Task: estimate the r2SCAN result for GaSb in R3̄m (uniaxial [0001] strain of +2%, laterally clamped).
Answer: energy relative to the unstrained structure 3.943 meV atom⁻¹ and axial stress under uniaxial loading (tensile positive) 2.107 GPa

Q: What does r2SCAN give for Pt₂AlGaGe₂ in P4̄m2?
A: The largest normal-mode wavenumber at the simulation cell's Brillouin-zone center is 271.3 cm-1 and the ΔH_mix relative to PtGaGe (F4̄3m) and PtAlGe (F4̄3m) is -1.314 meV atom⁻¹.